DFT results

According to r2SCAN + SOC, C₈H₃₄Al₂N₆O₁₆P₄ (#2) has a valence spin splitting of 0.00 meV, a valence spin splitting coefficient α of 0.00 eV Å, a conduction spin splitting of 0.00 meV and a conduction spin splitting coefficient α of 0.00 eV Å. At the HSE06 level, Sc₄ZnSe₂S (#10) shows a calculated band gap of 0.0 eV. At the r²SCAN level, In₂Pd₅Rh (#55) shows a plasma frequency of 3.78 eV, a rms Fermi velocity of 3.12 ×10⁵ m/s, a resistivity times mean free path of 12.2 ×10⁻¹⁶ Ω m², a lowest plasma frequency of 3.45 eV, a highest plasma frequency of 4.04 eV and a resistivity times mean free path along best axis of 10.2 ×10⁻¹⁶ Ω m². According to r²SCAN, Sc8SiSe4S3 (R-3m) has a bulk modulus of 91 GPa. At the r²SCAN level, InPd₉Y₂ (#123) shows a resistivity times mean free path along worst axis of 34.0 ×10⁻¹⁶ Ω m². According to r²SCAN, Ti2Pt3Si4 (Cmce) has a colour CIELAB (L*) of 77, a colour CIELAB (a*) of 1, a colour CIELAB (b*) of 5 and a colour CIELAB (C*) of 5. At the r2SCAN+rVV10 shifted to the HSE06 gap level, Na4CeAc3S8 (R-3m) shows a refractive index at long wavelengths of 2.02, an electronic permittivity of 4.08, a refractive index at 589 nm of 2.07, a birefringence at long wavelengths of 0.085, a birefringence at 589 nm of 0.094 and a Abbe number of 29. At the r2SCAN+rVV10 level, PtCeBr₆ (#12) shows a volume of 32 Å³/atom. According to r²SCAN, AmHfB₂O₆ (#167) has an electron density of states mass of 0.35 m_e, an effective density of conduction states at 300 K of 5.3e+18 per cm³, a distance to the next conduction band of its spin of 0.27 eV, a distance to the conduction bottom of the other spin of 0.22 eV, a hole density of states mass of 45 m_e and an effective density of valence states at 300 K of 7.6e+21 per cm³. At the r2SCAN+rVV10 level, NH4BF4 (Pnma) shows a mean electron effective mass of 0.60 m_e. According to r2SCAN shifted to the HSE06 gap, Sn₂MgCa₃ (#72) has a refractive index at 589 nm (along a) of 4.74, a refractive index at 589 nm (along b) of 5.58 and a refractive index at 589 nm (along c) of 3.70. At the HSE06 level, Rb₄IO₆ (#167) shows a sizes of the largest moments within atomic spheres (O) of 0.16 μB.